Calculated properties

According to ωB97M-V/SMD//B3LYP-D4 with 12 explicit outer waters plus a DLPNO-CCSD(T) correction found without them, the aqueous equilibrium [B(OH)4]⁻ + H4SiO4 ⇌ [B(H3SiO4)(OH)3]⁻ + H2O (ligand, in any protonation state: silicate) (remark: not checked against measurements, and ωB97M-V/SMD's mean absolute error on binding constants is 1.8 log units) has a log K at 25 °C of 1.3.
According to r²SCAN-D4/SMD//B3LYP-D4 with 12 explicit outer waters, the solution-phase exchange [B(OH)4]⁻ + C2H5NO2 ⇄ [B(C2H4NO2)(OH)3]⁻ + H2O (solvent: water) (ligand, in any protonation state: glycinate) (remark: not checked against measurements, and ωB97M-V/SMD's mean absolute error on binding constants is 1.8 log units) has a log K at 25 °C of -3.7.
At the r²SCAN-D4/SMD//B3LYP-D4 with no outer waters level, the reaction [TaF4(OH)(H2O)] + HF ⇌ [TaF5(H2O)2] in aqueous solution (remark: not checked against measurements, and ωB97M-V/SMD's mean absolute error on binding constants is 8.1 log units) shows a log K at 25 °C of 2.1.
According to r²SCAN-D4/SMD//B3LYP-D4 with 12 explicit outer waters, the solution-phase exchange [WO2F2(OH)(H2O)]⁻ + HF ⇄ [WO2F3(H2O)]⁻ + H2O (solvent: water) (remark: not checked against measurements, and ωB97M-V/SMD's mean absolute error on binding constants is 1.8 log units) has a log K at 25 °C of 1.0.